{"compound": "a-InGaZnO4 obtained at a quenching rate of 270 K ps⁻¹", "system": "In atom (bonded to 6 O; to 5 O without the defect; 2.87 Å from the defect) at interstitial H (charge -1; as a hydroxyl; nearest metals Ga at 2.5 Å, Zn at 2.6 Å, Zn at 2.7 Å, In at 2.7 Å and Zn at 2.8 Å)", "method": "HSE06 on r2SCAN geometries", "remark": "such values missed their lab check, which had only other elements; a learned potential made the glass; it may ionize in a larger cell; metals trap two of the electrons, and in HSE06 such forms are almost never as stable as charge +1; includes a lasting rearrangement of the glass", "¹¹⁵In quadrupole coupling C_Q (eQV_zz/h) [MHz]": 281}